1. gaseous CI3, name: triiodomethyl radical: r2SCAN-D4//ωB97X-D3(BJ) adiabatic ionization potential 7.43 eV